DFT results

Compound, Symmetry, Case, Method, Remark, Result
Ni5Ta, "F-43m, no. 216", -, r²SCAN, without LO-TO splitting, top zone-centre optical mode 461 cm^-1
Ag5Sc, "F-43m, no. 216", -, r²SCAN, -, E_f 0.0 eV per atom
HfSrO3, "R-3, no. 148", "(0001) biaxial strain, ε = -1%", GGA-PBEsol, without LO-TO splitting, top zone-centre optical mode 666 cm^-1
IrTaSi2, "Pmc21, no. 26", -, r²SCAN, -, density of states within about 0.2 eV of the Fermi energy 0.280 states/eV per atom
MgScNi, I4mm, -, optPBE-vdW, -, ΘD (elastic) 363.9 K
orthorhombic TaLaO4, -, -, GGA-PBEsol, -, E_f -3.3 eV per atom
RhTa, "P4/mmm, no. 123", -, PET-OMAD-S (machine-learned potential), -, C44 95.72 GPa; Poisson's ratio (Hill) 0.345; longitudinal wave velocity of the polycrystalline aggregate 4.728 km/s; transverse sound velocity vt of the polycrystalline aggregate 2.299 km/s; ΘD (elastic) 309.3 K
PbSi2CGe2, "Imm2, no. 44", -, r²SCAN, -, mass density 5.353 g cm⁻³; average distance from each atom to its closest neighbor 2.226 Å; lattice constant a 3.100 Å; cell length b 3.785 Å; unit-cell edge length c 22.24 Å; mean Pb-site bond distance (CN = 2) 2.454 Å
Zn3Fe3RuOs2Ta3, "Imm2, no. 44", -, PBEsol+DMFT, -, largest screened d-shell local moment in the paramagnetic phase 0.669 μB; max. instantaneous d moment 1.838 μB; effective mass enhancement 1.512
ZnYSr, "I4/mmm, no. 139", -, HSE, -, E_f -0.1 eV per atom
Zn2PdNiAs2, "P-4m2, no. 115", -, BEEF-vdW, -, C33 121.4 GPa; C44 27.76 GPa; Poisson's ratio (Hill) 0.384; longitudinal wave velocity of the polycrystalline aggregate 4.196 km/s; transverse sound velocity vt of the polycrystalline aggregate 1.824 km/s; ΘD (elastic) 238.3 K
Ti3C, R-3c, on the lattice of Ti3O, GGA-PBEsol, without LO-TO splitting, top zone-centre optical mode 676 cm^-1
PtNi2Ga, I-4m2, -, PBEsol+SOC, -, density of states within about 0.2 eV of the Fermi energy 1.210 states/eV per atom; max. atomic spin moment ms 0.037 μB
La2NbAsO8, I-4m2, +2% biaxial strain in the (100) plane, GGA-PBEsol, -, static dielectric constant ε0 14
ordered Cd0.25Zn0.75Se0.75Te0.25, "Pmm2, no. 25", -, r²SCAN, -, E_f -0.7 eV per atom
Ba4SeTe3, Cmmm, -, GW (G0W0@r2SCAN), -, calculated bandgap energy 2.7 eV